Simulation summary

Formula & Symmetry & Functional & Result \\
\hline
Ba$_{8}$NiAgAu$_{2}$ & P2/m & r²SCAN & Au 5d orbital occupancy per atom 9.8; centre of gravity of the occupied Au 5d states with respect to the Fermi energy -4.89 eV \\
La5Sc4Ga4 & I4/m & r²SCAN & La 5d orbital occupancy per atom 2.1; centre of gravity of the occupied La 5d states with respect to the Fermi energy -1.25 eV; La 4f orbital occupancy per atom 0.1; centre of gravity of the occupied La 4f states with respect to the Fermi energy -0.82 eV; Sc 3d orbital occupancy per atom 1.7; centre of gravity of the occupied Sc 3d states with respect to the Fermi energy -1.13 eV \\
C$_{6}$H$_{16}$GaNO & P2$_{1}$ & r2SCAN+rVV10 & Ga 4p orbital occupancy per atom 1.1; occupied Ga 4p band center relative to the valence band maximum -3.07 eV; C 2p orbital occupancy per atom 3.2; occupied C 2p band center relative to the valence band maximum -4.26 eV; O 2p orbital occupancy per atom 4.8; occupied O 2p band center relative to the valence band maximum -2.36 eV \\
Ti3GaC & Cmcm & r²SCAN & Ti 3d orbital occupancy per atom 2.8; centre of gravity of the occupied Ti 3d states with respect to the Fermi energy -1.87 eV; Ga 4s orbital occupancy per atom 1.2; centre of gravity of the occupied Ga 4s states with respect to the Fermi energy -6.64 eV; Ga 4p orbital occupancy per atom 2.6; centre of gravity of the occupied Ga 4p states with respect to the Fermi energy -2.24 eV \\
Cs3AsBr6 & P2_1/c, #14 & r2SCAN+rVV10 & Cs 5p orbital occupancy per atom 6.0; occupied Cs 5p band center relative to the valence band maximum -7.00 eV; As 4s orbital occupancy per atom 2.0; occupied As 4s band center relative to the valence band maximum -9.22 eV; As 4p orbital occupancy per atom 2.4; Br 4p orbital occupancy per atom 5.5 \\
Dy$_{5}$Sb$_{3}$ & P6$_{3}$/mcm & r2SCAN+rVV10 & Dy 5d orbital occupancy per atom 2.2; centre of gravity of the occupied Dy 5d states with respect to the Fermi energy -2.02 eV; Sb 5s orbital occupancy per atom 1.5; centre of gravity of the occupied Sb 5s states with respect to the Fermi energy -9.97 eV; Sb 5p orbital occupancy per atom 3.7; centre of gravity of the occupied Sb 5p states with respect to the Fermi energy -3.24 eV \\
ordered ScGa$_{0.5}$Al$_{0.5}$ & P4/mmm & r²SCAN & Sc 3d orbital occupancy per atom 2.0; centre of gravity of the occupied Sc 3d states with respect to the Fermi energy -1.95 eV; Ga 4s orbital occupancy per atom 1.2; centre of gravity of the occupied Ga 4s states with respect to the Fermi energy -6.86 eV; Ga 4p orbital occupancy per atom 2.4; centre of gravity of the occupied Ga 4p states with respect to the Fermi energy -2.77 eV \\
ordered PtIn$_{0.5}$Al$_{0.5}$ & P6$_{3}$/mmc & r²SCAN & Al 3p orbital occupancy per atom 2.0; centre of gravity of the occupied Al 3p states with respect to the Fermi energy -4.58 eV \\
Sc6NiRu2 & Fmmm & r²SCAN & Sc 3d orbital occupancy per atom 1.8; centre of gravity of the occupied Sc 3d states with respect to the Fermi energy -1.85 eV; Ni 3d orbital occupancy per atom 8.8; centre of gravity of the occupied Ni 3d states with respect to the Fermi energy -2.56 eV; Ru 4d orbital occupancy per atom 7.5; centre of gravity of the occupied Ru 4d states with respect to the Fermi energy -2.49 eV \\
CoFeN$_{2}$ & R3m & r²SCAN & Co 3d orbital occupancy per atom 7.3; centre of gravity of the occupied Co 3d states with respect to the Fermi energy -2.93 eV; Fe 3d orbital occupancy per atom 6.2; centre of gravity of the occupied Fe 3d states with respect to the Fermi energy -3.71 eV; N 2p orbital occupancy per atom 4.3; centre of gravity of the occupied N 2p states with respect to the Fermi energy -5.03 eV \\
Ti$_{4}$BTe$_{2}$ & I4/m & r²SCAN & Te 5p orbital occupancy per atom 4.5; centre of gravity of the occupied Te 5p states with respect to the Fermi energy -4.46 eV \\
AgZr(BO3)2 & C2/c & r²SCAN & Ag 4d orbital occupancy per atom 9.5; occupied Ag 4d band center relative to the valence band maximum -2.67 eV; Zr 4d orbital occupancy per atom 1.7; occupied Zr 4d band center relative to the valence band maximum -4.44 eV; B 2p orbital occupancy per atom 1.0; occupied B 2p band center relative to the valence band maximum -5.08 eV \\
La$_{2}$In$_{3}$Sn & Pmm2 & r²SCAN & In 5p orbital occupancy per atom 2.2; centre of gravity of the occupied In 5p states with respect to the Fermi energy -2.55 eV; Sn 5s orbital occupancy per atom 1.2; centre of gravity of the occupied Sn 5s states with respect to the Fermi energy -8.03 eV; Sn 5p orbital occupancy per atom 2.8; centre of gravity of the occupied Sn 5p states with respect to the Fermi energy -2.73 eV \\
W$_{6}$B$_{4}$C & Pbam & r²SCAN & W 5d orbital occupancy per atom 4.9; centre of gravity of the occupied W 5d states with respect to the Fermi energy -4.20 eV; B 2p orbital occupancy per atom 2.5; centre of gravity of the occupied B 2p states with respect to the Fermi energy -5.53 eV; C 2p orbital occupancy per atom 3.3; centre of gravity of the occupied C 2p states with respect to the Fermi energy -6.27 eV \\
Ag$_{2}$Mg$_{2}$TeO$_{6}$ & C2/m & r²SCAN & Ag 4d orbital occupancy per atom 9.8; occupied Ag 4d band center relative to the valence band maximum -2.65 eV; Te 5s orbital occupancy per atom 0.7; occupied Te 5s band center relative to the valence band maximum -10.22 eV; Te 5p orbital occupancy per atom 1.2; occupied Te 5p band center relative to the valence band maximum -6.31 eV \\
Tm$_{3}$Pd$_{4}$Ge$_{4}$ & Immm & r²SCAN & Ge 4p orbital occupancy per atom 3.0; centre of gravity of the occupied Ge 4p states with respect to the Fermi energy -3.17 eV \\